Q: What does r²SCAN+rVV10 give for PtAl2Cl2 (space group P-3m1)?
A: The net magnetic moment is 0.00 μB/atom.

Q: What does r²SCAN+rVV10 give for Ac3SbSe2 (space group P63/mmc) (element: F)?
A: The mean binding energy of F in the voids is 5.89 eV per atom, the swelling on filling with F is 2.3 %, the energy above rivals once filled with F is 41 meV per atom, the mean binding energy of the F that fills it is 5.89 eV and the size of the change of volume for each F atom added is 4.7 Å³.

Task: estimate the PBE result for Li3Ca3SbP2 (space group P-62m).
Answer: density 2.86 g/cm³, energy above competing phases 10 meV/atom and cohesive energy 3.26 eV/atom

Q: What does r2SCAN give for tantalum(V) nitride (space group Cmcm)?
A: The net magnetic moment is 0.00 μB/atom.